Simulation summary

Within LAK on r2SCAN geometries, an O atom (bonded to 2 In and 1 Ga; 2.79 Å from the defect) at an O vacancy (charge 0; the missing O was bonded to 1 In and 2 Ga; nearest metals Ga at 1.4 Å, Ga at 1.5 Å, In at 2.3 Å, In at 3.3 Å and In at 3.7 Å) in melt-quenched amorphous InGaZnO4 (quench rate 270 K/ps) (remark: such values missed their lab check; a learned potential made the glass; includes a lasting rearrangement of the glass) is found to have a ¹⁷O NMR quadrupolar coupling parameter C_Q of 3.16 MHz.